Simulation summary

According to LAK on r²SCAN geometries, an In atom (bonded to 6 O; 3.79 Å from the defect) at an O vacancy (charge 0; the missing O was bonded to 1 In, 1 Ga and 1 Zn; nearest metals Zn at 2.2 Å, In at 2.2 Å, Ga at 2.6 Å, Zn at 3.2 Å and Zn at 3.3 Å) in amorphous InGaZnO4 of low density (5.53 g/cm³) (remark: such values missed their lab check, which had only other elements; a learned potential made the glass; it may ionize in a larger cell; the sign means little, as η is near 1) has a nuclear quadrupole interaction constant C_Q(¹¹⁵In) of 227 MHz.